DFT results

RPBE//rev-vdW-DF2 predicts that the surface reaction N2H4(ads) → NH2NH(ads) + H(ads) on Cp-covered Mo(110) (1.7 Cp nm⁻²) (surface cell area 1.75 nm²) (remark: not checked against measurements) has a reaction energy relative to isolated adsorbed species, without coadsorbate interactions of -1.08 eV.

optB88-vdW//rev-vdW-DF2 predicts that CH3CH2CH* → CH3CH2C* + H* on Ru(10-11) (remark: not checked against measurements) has a reaction energy relative to isolated adsorbed species, without coadsorbate interactions of -0.88 eV.